DFT results

HSE06 predicts that Cd2 Rb5 Tl11 in Amm2, orthorhombic (r2SCAN-relaxed structure, a < c < b) (remark: it may really have a gap in this method) has a Sharvin conductance per unit area through the (001) plane of 0.0304 ×10¹⁵ S/m², a Sharvin conductance per unit area through the (100) plane of 0.227 ×10¹⁵ S/m², a Sharvin conductance per unit area through the (010) plane of 0.0414 ×10¹⁵ S/m², a Sharvin conductance per unit area through the (110) plane of 0.217 ×10¹⁵ S/m², a Sharvin conductance per unit area through the (101) plane of 0.209 ×10¹⁵ S/m² and a Sharvin conductance per unit area through the (011) plane of 0.0344 ×10¹⁵ S/m².

r²SCAN with spin–orbit coupling predicts that Pt1 Si1 Ti1 in Pnma, orthorhombic (crystal structure from r2SCAN, cell edges b, a, c in order of increasing length) has a Sharvin conductance per unit area through the (001) plane of 0.0699 ×10¹⁵ S/m², a Sharvin conductance per unit area through the (100) plane of 0.0588 ×10¹⁵ S/m², a Sharvin conductance per unit area through the (010) plane of 0.0775 ×10¹⁵ S/m², a Sharvin conductance per unit area through the (110) plane of 0.0741 ×10¹⁵ S/m², a Sharvin conductance per unit area through the (101) plane of 0.0615 ×10¹⁵ S/m² and a Sharvin conductance per unit area through the (011) plane of 0.0762 ×10¹⁵ S/m².

r²SCAN with spin–orbit coupling predicts that Ba3 Ge16 Rh4 in I4/mmm, tetragonal (structure optimized with r2SCAN) has a Sharvin conductance per unit area through the (001) plane of 0.229 ×10¹⁵ S/m², a Sharvin conductance per unit area through the (100) plane of 0.355 ×10¹⁵ S/m², a Sharvin conductance per unit area through the (110) plane of 0.348 ×10¹⁵ S/m², a Sharvin conductance per unit area through the (101) plane of 0.347 ×10¹⁵ S/m² and a Sharvin conductance per unit area through the (111) plane of 0.345 ×10¹⁵ S/m².

HSE06 predicts that C49 ZrSi2 (r2SCAN-optimized geometry with lattice parameters c < a < b) has a Sharvin conductance per unit area through the (111) plane of 0.341 ×10¹⁵ S/m².

r²SCAN with spin–orbit coupling gives CuAu-type LiBi (remark: not checked against measurements) a Sharvin conductance per unit area through the (001) plane of 0.339 ×10¹⁵ S/m², a Sharvin conductance per unit area through the (100) plane of 0.603 ×10¹⁵ S/m², a Sharvin conductance per unit area through the (110) plane of 0.690 ×10¹⁵ S/m², a Sharvin conductance per unit area through the (101) plane of 0.557 ×10¹⁵ S/m², a Sharvin conductance per unit area through the (111) plane of 0.658 ×10¹⁵ S/m² and a mean ballistic G/A, averaged over all planes of 0.590 ×10¹⁵ S/m².

r²SCAN with spin–orbit coupling gives RhSi in Pnma (remark: not checked against measurements) a Sharvin conductance per unit area through the (111) plane of 0.315 ×10¹⁵ S/m² and a mean ballistic G/A, averaged over all planes of 0.255 ×10¹⁵ S/m².

LAK predicts that Ca1 Cd1 Sn1 in P-62m, hexagonal (structure optimized with r2SCAN) (remark: its Fermi surface is small, so slight doping could change this greatly) has a Sharvin conductance per unit area through the (0001) plane of 0.0257 ×10¹⁵ S/m², a Sharvin conductance per unit area through the (10-10) plane of 0.0347 ×10¹⁵ S/m², a Sharvin conductance per unit area through the (11-20) plane of 0.0353 ×10¹⁵ S/m² and a Sharvin conductance per unit area through the (10-11) plane of 0.0311 ×10¹⁵ S/m².

r²SCAN with spin–orbit coupling predicts that Bi1 Zr1 in Cmcm, orthorhombic (r2SCAN-optimized geometry with lattice parameters a < b < c) has a Sharvin conductance per unit area through the (001) plane of 0.185 ×10¹⁵ S/m², a Sharvin conductance per unit area through the (100) plane of 0.236 ×10¹⁵ S/m², a Sharvin conductance per unit area through the (010) plane of 0.180 ×10¹⁵ S/m², a Sharvin conductance per unit area through the (110) plane of 0.228 ×10¹⁵ S/m², a Sharvin conductance per unit area through the (101) plane of 0.232 ×10¹⁵ S/m² and a Sharvin conductance per unit area through the (011) plane of 0.176 ×10¹⁵ S/m².

HSE06 predicts that Nb4 Ni1 Si1 in P4/mcc, tetragonal (structure optimized with r2SCAN) has a Sharvin conductance per unit area through the (001) plane of 0.473 ×10¹⁵ S/m², a Sharvin conductance per unit area through the (100) plane of 0.313 ×10¹⁵ S/m², a Sharvin conductance per unit area through the (110) plane of 0.321 ×10¹⁵ S/m², a Sharvin conductance per unit area through the (101) plane of 0.418 ×10¹⁵ S/m² and a Sharvin conductance per unit area through the (111) plane of 0.393 ×10¹⁵ S/m².

r2SCAN predicts that Au3 In2 in P-3m1, trigonal (structure optimized with r2SCAN) (remark: the lattice has imaginary phonons at 295 K in one or more functionals) has a Sharvin conductance per unit area through the (0001) plane of 0.510 ×10¹⁵ S/m², a Sharvin conductance per unit area through the (10-10) plane of 0.607 ×10¹⁵ S/m², a Sharvin conductance per unit area through the (11-20) plane of 0.590 ×10¹⁵ S/m² and a Sharvin conductance per unit area through the (10-11) plane of 0.598 ×10¹⁵ S/m².

LAK predicts that As1 Ir1 La1 in I41md, tetragonal (structure optimized with r2SCAN) has a Sharvin conductance per unit area through the (001) plane of 0.265 ×10¹⁵ S/m², a Sharvin conductance per unit area through the (100) plane of 0.324 ×10¹⁵ S/m², a Sharvin conductance per unit area through the (110) plane of 0.385 ×10¹⁵ S/m², a Sharvin conductance per unit area through the (101) plane of 0.336 ×10¹⁵ S/m² and a Sharvin conductance per unit area through the (111) plane of 0.387 ×10¹⁵ S/m².

r²SCAN with spin–orbit coupling predicts that YMgAg in P-62m (r2SCAN structure) has a Sharvin conductance per unit area through the (0001) plane of 0.635 ×10¹⁵ S/m², a Sharvin conductance per unit area through the (10-10) plane of 0.354 ×10¹⁵ S/m², a Sharvin conductance per unit area through the (11-20) plane of 0.357 ×10¹⁵ S/m² and a Sharvin conductance per unit area through the (10-11) plane of 0.619 ×10¹⁵ S/m².